With DFT (LDA), we obtain for TiGeSi(110) surface in F222 (6.4 Å thin film) a vacuum work function of 4.76 eV.
With BLYP, we obtain for rocksalt ScC(001) surface in Fm$\bar{3}$m (9.3 Å thin film) a vacuum work function of 3.52 eV.